DFT results

* rhombohedral Zr<sub>3</sub>S<sub>2</sub>Se<sub>4</sub> (R3, #146): vdW-DF-C09 theoretical band gap E<sub>g</sub> 0.50 eV
* TiMoN (P31m): PBEsol+DMFT largest local d moment surviving at long times in the paramagnet 0.100 μ_B, maximum instantaneous local moment of a d shell 1.743 μ_B, mass enhancement m*/m 1.157
* orthorhombic Pt<sub>2</sub>In<sub>2</sub>B (Immm, #71): r2SCAN theoretical band gap E<sub>g</sub> 0.00 eV
* rhombohedral CuGePTe (R3m, #160): WC bulk modulus 69 GPa